DFT results

At the r2SCAN level, CoMn$_{2}$Zn (space group P4$_{2}$/mnm, tetragonal) shows a volume of 12.9 Å³/atom.

According to r2SCAN, NiW (space group P4/nmm, tetragonal) has a volume of 13.2 Å³/atom.

At the r²SCAN+rVV10 level, C$_{4}$Co (space group P-3m1, trigonal) shows a volume of 8.9 Å³/atom.

At the r²SCAN+U level, Ru2VO4F2 (space group Cmmm) shows a density of 6.00 g/cm³, an energy above competing phases of 87 meV/atom and a states at Fermi level of 0.23 per eV per atom.